CsBaBi (P4/nmm) / hybrid DFT (HSE06) / calculated band gap: 1.1 eV
Ca2LaNbO6 (R3) / DFT-PBEsol / calculated band gap: 3.8 eV
MgHgTe2 (P-4m2), on the lattice of CdHgTe2 / SOGGA11-X / calculated band gap: 3.0 eV
HfTiS2Se2 (P3m1) / PBEsol+DMFT / calculated band gap: 0.0 eV
Sc3CuNi2 (P4/mmm) / hybrid DFT (HSE06) / calculated band gap: 0.0 eV
Ca2Nb2O7 (Cmc21), keeping the Sr2Nb2O7 lattice / r2SCAN+rVV10 / calculated band gap: 3.4 eV; vs expt.: unstrained Ca2Nb2O7 (phase not stated): band gap 4.3 eV (powder)
Cd3Be3Se5Te (P3m1) / evGW0@r2SCAN / calculated band gap: 2.3 eV
Ti4VIr3 (I4/mmm) / hybrid DFT (HSE06) / calculated band gap: 0.0 eV
MgGd3O (Pm-3m) / DFT (r2SCAN) (remark: not the ground state) / calculated band gap: 0.0 eV
ZnO (P63mc), biaxially strained by +1% in the (11-20) plane, cell otherwise fixed / GW (G0W0 from r2SCAN) / calculated band gap: 2.2 eV; vs expt.: unstrained ZnO (wurtzite, P63mc): band gap 3.37 eV
K2HfCl4Br2 (I4/m) / optB88-vdW / calculated band gap: 3.8 eV
CsNa2Au3Br6 (C2/m) / B1WC / calculated band gap: 4.1 eV
TlNbOBr4 (C2), 3 GPa / RS-DDH / calculated band gap: 1.7 eV
CaSn2Se3 (P-3m1) / DFT (r2SCAN) / calculated band gap: 0.5 eV
LaGdLu2Co4Si4 (Imm2) / HISS (remark: doubtful: the cell isn't fully relaxed) / calculated band gap: 0.0 eV
AlNb4 (C2/m) / hybrid DFT (HSE06) / calculated band gap: 0.0 eV